Calculations on GaSb (F-43m) with Si on 3.12% of the Ga sites (5.5×10²⁰ cm⁻³) (periodic array of neutral dopants, at the undoped r2SCAN+rVV10 lattice, no spin-orbit coupling) with TASK on r²SCAN geometries (remark: not checked against measurements) yield a free-electron-to-donor ratio n/N_D of 1.
With TASK on r²SCAN geometries, we obtain for MgZnO2 in space group Pmc2₁ with 3.12% Ce substitution on the Mg sublattice, 6.6×10²⁰ cm⁻³ (non-SOC calculation, ordered alloy host at its undoped r2SCAN lattice constants, periodic neutral impurity array) (remark: not checked against measurements; one dopant per cell can't show mixed charge states) a free-electron-to-donor ratio n/N_D of 1.
With r²SCAN on r²SCAN+rVV10 geometries, we obtain for Br-doped 2H-MoSe2 (P63/mmc) with 2.08% of Se sites substituted (6.7×10²⁰ cm⁻³) (layered bulk, neutral dopants in a periodic supercell, undoped r2SCAN+rVV10 lattice parameters, without SOC) (remark: not checked against measurements; one dopant per cell can't show mixed charge states) a free-electron-to-donor ratio n/N_D of 1.